r²SCAN with HSE06's shift predicts that glassy TiTaTeO$_x$ (Ti:Ta:Te = 56:34:10) (remark: a learned potential made the glass) has a theoretical Tauc gap of 3.94 eV and a refractive index at 633 nm of 2.268.